Computed values

compound & symmetry & case & method & remark & result & expt. \\
\hline
RhCrAs (10$\bar{1}$0) surface & P$\bar{6}$2m, #189 & 11.1 Å thick & AM05 & not the ground state & net spin moment 1.2 μB/atom & - \\
Al$_3$NiTi$_2$ & P6$_3$/mmc, #194 & - & DFT-LDA & - & DOS within ~0.4 eV of E$_F$ 1.028 states/eV per atom; largest single-site spin moment (m$_{max}$) 0.000 Bohr magnetons & - \\
Na$_2$FrSbS$_4$ & I$\bar{4}$2m, #121 & $\mathrm{V_{Na}}$[0] center, supercell size: 32 atoms, reference: pure elements & GGA-PBEsol & - & defect formation energy 3.5 eV & - \\
InK$_2$CsCl$_6$ & R3, #146 & $\mathrm{V_{In}}$[0] center, supercell size: 40 atoms & r²SCAN & - & total spin moment per cell 3 Bohr magnetons; largest single-site spin moment (m$_{max}$) 0.456 Bohr magnetons & - \\
SrNiAl2 & Cmcm & Sn substituting for Al, 1 in 16 & r2SCAN+rVV10 & - & DOS within ~0.4 eV of E$_F$ 0.476 states/eV per atom & - \\
Sn$_6$CuAu$_5$ (11$\bar{2}$0) surface & P$\bar{3}$1m, #162 & 11.2 Å thick & HSE & - & WF 4.4 eV & - \\
LaCoN3 & C2/m & Fe substituting for Co, 12.5% Fe & GGA-PBEsol & - & total spin moment per cell 1 Bohr magnetons; largest single-site spin moment (m$_{max}$) 0.767 Bohr magnetons & - \\
rock-salt chromium nitride & - & - & DFT-LDA & not the ground state & orbital magnetic moment μ$_L$ of the most magnetic species -0.041 Bohr magnetons & - \\
ZnCd$_2$S$_2$Te (010) surface & Imm2, #44 & 8.4 Å thick & HSE12+SOC & - & electron affinity 3.7 eV & - \\
NiFe$_3$Zr$_2$ & R$\bar{3}$m, #166 & $\mathrm{Fe_{Ni}}$[0] center, supercell size: 24 atoms & r²SCAN & not the ground state & DOS within ~0.4 eV of E$_F$ 0.861 states/eV per atom; spin polarization near the Fermi level -33.91 %; total spin moment per cell 20.08 Bohr magnetons; largest single-site spin moment (m$_{max}$) 2.227 Bohr magnetons & - \\
Mo$_2$HfN$_3$ (10$\bar{1}$0) surface & P6$_3$22, #182 & 4.3 Å thick & WC & - & WF 3.3 eV & - \\
K$_6$O$_2$Se (11$\bar{2}$0) surface & P$\bar{3}$1m, #162 & 3.4 Å thick & DFT-LDA & - & E$_{vac}$ − E$_{VBM}$ 2.1 eV & - \\
NiCo & C2/m, #12 & - & PBEsol+SOC & - & net spin moment 1.1 μB/atom & NiCo (Fm-3m): saturation moment per atom 1.2 μB (extrapolated to 0 K and infinite field, magnetic induction) \\
CsMnBr$_3$ (cesium manganese bromide) & P6$_3$/mmc, #194 & $\mathrm{V_{Br}}$[0] center, supercell size: 30 atoms & GGA-PBEsol & not the ground state & total spin moment per cell 29 Bohr magnetons; largest single-site spin moment (m$_{max}$) 4.344 Bohr magnetons & - \\
SnIn$_2$Au$_3$ (010) surface & P2$_1$/m, #11 & 7.7 Å thick & HSE03 & - & theoretical bandgap 0.0 eV & - \\
K$_3$H$_2$F & I4/mmm, #139 & $\mathrm{O_{F}}$ center, 1/9 substitution & HSE & - & energy of substitution 4.2 eV & - \\